DFT results

PBE0-D3(BJ)/SMD//B3LYP-D4 predicts that Si–Si bond breaking by HF attack on SiH(SiH3)(OH)-SiH3 in water (cluster model for Si) (1 M etchant, 3 more waters treated explicitly, associative channel) (remark: this method missed its lab check) has a Gibbs free energy of the reactant complex relative to the separated reactants at 25 °C of 16.2 kJ/mol, a Gibbs energy of the addition intermediate at 25 °C measured from the isolated reactants of 62.4 kJ/mol, a second transition-state free energy at 25 °C for silicon–silicon bond cleavage with 2 hydrogen transfers, referenced to infinitely separated reactants of 89.5 kJ/mol and a relative free energy of the product complex (PC) at 25 °C, with the sum of the isolated reactants set to zero of -72.8 kJ/mol. r²SCAN-D4/SMD//B3LYP-D4 gives the aqueous wet-etch step in which two HF together break the Ga-N bond of the GaN model Ga(OH)2(H2O)-NHGa(OH)2(H2O) (3 more waters included explicitly, 1 mol dm⁻³ etchant with its components already associated, metal first takes up the new ligand) (remark: this method missed its lab check; includes the metal's uptake of water; the metal may hold too few waters; forms with a further bridge, which can be much lower, were left out) a Gibbs free energy of the reactant complex relative to the separated reactants at 25 °C of -34.7 kJ/mol, an activation free energy ΔG‡ from the isolated reactants to TS1 at 25 °C (H transfer with formation of the Ga-F bond) of -21.3 kJ/mol, a G(first intermediate) − G(separated reactants) at 25 °C (intermediate with the bond intact and a new non-water group on the metal) of -42.5 kJ/mol, a ΔG_TS2 relative to the free reactants (Ga-F bond forming, T = 25 °C) of -16.2 kJ/mol, a ΔG(IM2) relative to isolated reactants (bond unbroken, new metal-bound group other than H₂O, T = 25 °C) of -68.2 kJ/mol and a relative free energy of the product complex (PC) at 25 °C, with the sum of the isolated reactants set to zero of -79.5 kJ/mol. PBE0-D3(BJ)/SMD//B3LYP-D4 predicts that the aqueous oxidation of the Si-Si bond of SiHF2-SiH3 (a cluster model of silicon) by peracetic acid (3 further explicit waters, etchant at 1 mol/L, multistep oxidation) (remark: this method missed its lab check) has a Gibbs free energy of the reactant complex relative to the separated reactants at 25 °C of 25.5 kJ/mol, a Gibbs energy of the addition intermediate at 25 °C measured from the isolated reactants of 30.2 kJ/mol, a Gibbs energy of the second transition state relative to the separated reactants (2 Si-O bonds form, Si-Si breaks and O-O breaks, 25 °C) of 43.0 kJ/mol and a relative free energy of the product complex (PC) at 25 °C, with the sum of the isolated reactants set to zero of -502.8 kJ/mol. ωB97M-V/C-PCM//B3LYP-D4 gives the aqueous oxidation of the Si-Si bond of SiH-Si under the dimer of a nine-atom cage cut from Si(100) and capped with H (a cluster model of silicon) by H2O2 (3 more waters included explicitly, 1 mol dm⁻³ etchant, oxidation proceeds stepwise) (remark: this method missed its lab check) a Gibbs free energy of the reactant complex relative to the separated reactants at 25 °C of 31.1 kJ/mol, a ΔG(INT) vs. separated reactants (bond intact, 25 °C) of 105.7 kJ/mol, a free energy of the second transition state (formation of the Si-O bond, cleavage of the Si-Si and O-O bonds and 2 hydrogen transfers) with respect to the isolated reactants at 25 °C of 138.2 kJ/mol and a relative free energy of the product complex (PC) at 25 °C, with the sum of the isolated reactants set to zero of -447.7 kJ/mol. ωB97M-V/C-PCM//B3LYP-D4 gives aqueous-phase Si–C bond cleavage by H2O in SiF3-CH2SiH3 (SiC or SiCO cluster model) (3 additional explicit water molecules, pure water, associative mechanism) (remark: this method missed its lab check) a Gibbs free energy of the reactant complex relative to the separated reactants at 25 °C of 25.7 kJ/mol, a Gibbs free energy of the first transition state (Si-O bond formation) relative to the separated reactants at 25 °C of 37.7 kJ/mol, a ΔG for forming the first intermediate, an adduct, from the separate reactants at 25 °C of 28.2 kJ/mol, a TS2 free energy referenced to the free reactants (H-transfer step, T = 25 °C) of 38.0 kJ/mol, a free energy of intermediate 2 (an adduct) with respect to the isolated reactants at 25 °C of 35.8 kJ/mol and a Gibbs energy of the third transition state relative to the separated reactants (Si-C breaks and H transfer, 25 °C) of 157.9 kJ/mol. LC-ωPBE-D3(BJ)/SMD//B3LYP-D4 gives nucleophilic cleavage of the Ge–H bond in Ge(GeH3)2(OH)–H (a cluster model for Ge) by the F⁻ anion in aqueous media (direct mechanism with no adduct intermediate, 3 additional explicit waters, etchant concentration 1 mol/L) (remark: this method missed its lab check) a Gibbs free energy of the reactant complex relative to the separated reactants at 25 °C of 28.6 kJ/mol, a Gibbs free energy change from the separated reactants to the bond-cleaved intermediate bearing a new group on the central atom at 25 °C of 151.3 kJ/mol, a TS2 free energy referenced to the free reactants (H-transfer step, T = 25 °C) of 151.0 kJ/mol and a relative free energy of the product complex (PC) at 25 °C, with the sum of the isolated reactants set to zero of 44.8 kJ/mol. ωB97M-V/SMD//B3LYP-D4 predicts that the aqueous cleavage of the Si-N bond of Si(OSiH3)2(NH2)-NHSiH3 (a cluster model of silicon oxynitride) by OH⁻ (3 further explicit waters, etchant at 1 mol/L, associative path) (remark: this method missed its lab check) has a Gibbs free energy of the reactant complex relative to the separated reactants at 25 °C of 32.7 kJ/mol, a Gibbs free energy of the first transition state (Si-O bond formation) relative to the separated reactants at 25 °C of 48.4 kJ/mol, a ΔG for forming the first intermediate, an adduct, from the separate reactants at 25 °C of 9.8 kJ/mol, a TS2 free energy referenced to the free reactants (H-transfer step, T = 25 °C) of 44.2 kJ/mol, a free energy of intermediate 2 (an adduct) with respect to the isolated reactants at 25 °C of 37.4 kJ/mol and a Gibbs free energy of TS3 (Si-N bond cleavage) relative to the separated reactants at 25 °C of 38.7 kJ/mol. r²SCAN-D4/SMD//B3LYP-D4 gives the aqueous cleavage of the Sn-O bond of Sn(CH3)(OH)2-OSn(OH)2CH3 (a cluster model of a tin-oxo resist) by H2SO4 (3 further explicit waters, etchant at 1 mol/L, its parts already together, a path on which the metal first binds the new group) (remark: this method missed its lab check; includes the metal's uptake of water; the metal may hold too few waters; forms with a further bridge, which can be much lower, were left out) a Gibbs free energy of the reactant complex relative to the separated reactants at 25 °C of -61.5 kJ/mol, a Gibbs free energy of the first transition state (Sn-O bond formation) relative to the separated reactants at 25 °C of -50.4 kJ/mol, a relative free energy of the pre-cleavage intermediate carrying a new non-aqua ligand on the metal (25 °C, sum of isolated reactants set to zero) of -90.1 kJ/mol, a Gibbs free energy change ΔG on going from the separated reactants to the second TS (Sn–O scission) at 25 °C of -61.2 kJ/mol and a relative free energy of the product complex (PC) at 25 °C, with the sum of the isolated reactants set to zero of -64.3 kJ/mol. r²SCAN-D4/SMD//B3LYP-D4 predicts that OH⁻-mediated Ga–As bond scission in the GaAs model cluster Ga(OH)2(H2O)-AsH2 in water (with 2 extra water molecules treated explicitly, 1 mol L⁻¹ etchant, via hydrolysis) (remark: this method missed its lab check; includes the metal's uptake of water; the metal may hold too few waters) has a Gibbs free energy of the reactant complex relative to the separated reactants at 25 °C of -61.6 kJ/mol, a free energy of activation for step 1 (Ga-As bond rupture with Ga-O bond formation) relative to the separate reactants at 25 °C of 26.3 kJ/mol, a Gibbs energy of the intermediate relative to the separated reactants (with the bond broken and no new group other than water on the metal, 25 °C) of 7.4 kJ/mol, a TS2 free energy referenced to the free reactants (H-transfer step, T = 25 °C) of 1.4 kJ/mol and a relative free energy of the product complex (PC) at 25 °C, with the sum of the isolated reactants set to zero of -54.5 kJ/mol. ωB97M-V/SMD//B3LYP-D4 predicts that the aqueous cleavage of the Ge-Si bond of GeH-Si at a corner of a ten-atom cage cut from silicon and capped with H, as on a (111) face, with Si elsewhere (a cluster model of SiGe) by HF (direct mechanism with no adduct intermediate, 3 additional explicit waters, etchant concentration 1 mol/L) (remark: this method missed its lab check) has a Gibbs free energy of the reactant complex relative to the separated reactants at 25 °C of 28.5 kJ/mol, a ΔG‡ relative to separated reactants (Ge-F forming, Ge-Si breaking, H transfer, 25 °C) of 184.1 kJ/mol and a relative free energy of the product complex (PC) at 25 °C, with the sum of the isolated reactants set to zero of 37.8 kJ/mol. LC-ωPBE-D3(BJ)/SMD//B3LYP-D4 predicts that the NH3-assisted Ga-P hydrolysis step in aqueous etching of GaP (modeled by the Ga(OH)2(H2O)-PH2 cluster) (with 3 extra water molecules treated explicitly, 1 mol L⁻¹ etchant, via hydrolysis) (remark: this method missed its lab check; includes the metal's uptake of water; the metal may hold too few waters) has a Gibbs free energy of the reactant complex relative to the separated reactants at 25 °C of -24.6 kJ/mol, a relative Gibbs free energy of transition state 1 (H transfer, 25 °C, separated reactants = 0) of 41.9 kJ/mol, a relative Gibbs free energy of the intermediate at 25 °C (bond not yet cleaved, nothing new on the metal centre apart from water, separated reactants = 0) of 0.4 kJ/mol and a relative free energy of the product complex (PC) at 25 °C, with the sum of the isolated reactants set to zero of -28.0 kJ/mol. LC-ωPBE-D3(BJ)/SMD//B3LYP-D4 gives the aqueous cleavage of the Si-O bond of Si(OH)2-O in the ring Si(OH)2O(SiH2O)3 (a cluster model of SiO2) by acid hydrolysis with H3O⁺ (1 M etchant, 3 more waters treated explicitly, associative channel) (remark: this method missed its lab check; probably too high, as the hydronium must stay beside the bond) a Gibbs free energy of the reactant complex relative to the separated reactants at 25 °C of 39.0 kJ/mol, a ΔG for forming the first intermediate, an adduct, from the separate reactants at 25 °C of 87.8 kJ/mol, a free energy of intermediate 2 (an adduct) with respect to the isolated reactants at 25 °C of 86.8 kJ/mol, a ΔG(TS3, Si–O cleavage + H transfer) vs. separated reactants at 25 °C of 85.7 kJ/mol and a relative free energy of the product complex (PC) at 25 °C, with the sum of the isolated reactants set to zero of 56.7 kJ/mol.